DFT results

regular Si–Si bond with an extra H near the interface of SiO2 on Si0.25Ge0.75(001) at its own relaxed lattice constant, z = 0.7 Å into Si0.25Ge0.75, with z = 0 at interface 2 by HISS (remark: one site in one model; a metastable level in HSE06; the same calculation in HSE06 missed its lab check) -> ε(+1/0) − E_VBM, Si0.25Ge0.75 0.59 eV